{"compound": "Ga3Al3Sb2PAs3", "space_group": "Cm", "system": "-1.5% uniaxial strain along [100]", "method": "vdW-DF3-opt2", "computed direct gap E_g,dir [eV]": 0.929}
{"compound": "trigonal Ca₆P₅Sb", "space_group": "P31m, No. 157", "method": "r²SCAN", "harmonic average of the effective mass of holes over crystal directions [m₀]": 0.496}